Calculated properties

Formula, Space group, Theory, Remark, Energy of mixing from Mg2LaZn2 and Mg2LaHg2 in the I4/mmm structure [meV/atom]
orthorhombic intermetallic Mg4La2Zn3Hg, No. 38, PBEsol, doubtful: the cell and its end members may not have kept one structure, -0.675
orthorhombic intermetallic Mg4La2ZnHg3, No. 38, PET-OMat-S (machine-learned potential), doubtful: the cell and its end members may not have kept one structure, 2.313